DFT results

Formula & Space group & Theory & Remark & Result \\
\hline
cadmium diphosphide (100) on a zinc oxide (10-10) substrate, fit 2 & - & r2SCAN+rVV10 & - & work of separation 1.23 J m-2; shortest distance across the interface 2.21 angstrom; interfacial dipole -0.270 eV \\
argon(100)/indium nitride (10-10) heterointerface & - & r2SCAN+rVV10 with HSE06 band edges & - & valence band offset of Ar with respect to InN -5.33 eV; conduction band offset of Ar with respect to InN 4.39 eV \\
Fm-3m RbF(100) on P63/mmc MoSe2(0001) & - & r2SCAN+rVV10 & - & work of separation 0.245 J m-2; shortest distance across the interface 3.57 angstrom; interfacial dipole -0.616 eV \\
PdHg(101) on a barium tungstate (101) substrate & - & r2SCAN+rVV10 & this method failed a lab check: work of separation & work of separation 0.422 J m-2 \\
amorphous Sc0.8Al0.2O1.5 on GaN & - & r2SCAN & a learned potential made the glass & gate insulator density ρ$_{ins}$ 3.49 g/cm3; high-frequency dielectric constant of the insulator 3.84 \\
chromium aluminum carbide (0001) on a lutetium tantalate (010) substrate & - & r2SCAN+rVV10 & - & shortest distance across the interface 1.91 angstrom; interfacial dipole 0.318 eV \\
calcium metaniobate (100) on a silicon(110) substrate, fit 2 & - & r2SCAN+rVV10 & - & work of separation 0.416 J m-2; shortest distance across the interface 3.08 angstrom; interfacial dipole -1.54 eV \\
vertical antimony triiodide/PtSeTe heterostructure of monolayers & - & HSE06 with r2SCAN's spin-orbit shift & - & calculated band gap E$_{g}$ of PtSeTe 1.13 eV; calculated band gap E$_{g}$ of SbI$_{3}$ 2.42 eV \\
ordered Mg$_{0.5}$Cd$_{0.5}$O & R-3m & r2SCAN & - & D$_{calc}$ 6.27 g/cm3; decomposition energy (negative if stable) 59 meV/atom; cohesive energy E$_{c}$ 4.17 eV/atom \\
germanium/Cd$_{0.625}$Mg$_{0.375}$S heterojunction, coherently strained to (110)-oriented GaAs & - & HSE06 + SOC & this method failed a lab check: barrier for electrons & conduction band offset of Cd$_{0.625}$Mg$_{0.375}$S with respect to Ge -0.161 eV \\
V$_{2}$GaC(0001) on a beryllium selenide (110) substrate & - & r2SCAN+rVV10 & - & shortest distance across the interface 2.31 angstrom; interfacial dipole 0.748 eV \\
Cmce Ga(111) on F-43m InAs(110) & - & r2SCAN+rVV10 with HSE06 band edges & this method failed a lab check: a barrier's change between two metals on one substrate & n-type Schottky barrier height -0.185 eV; p-type Schottky barrier height 0.476 eV \\